Crystal  Symmetry  Functional  Result
LaOF  Pnma  HSE06  theoretical smallest direct band-gap energy Eg,dir 6.56 eV
CoYGe  Pnma  r²SCAN  ρ 6.83 g/cc; decomposition energy ΔEd (compound minus competing phases) 22 meV/atom; atomisation energy per atom 4.87 eV/atom; electronic density of states at the Fermi level N(EF) 0.46 per eV per atom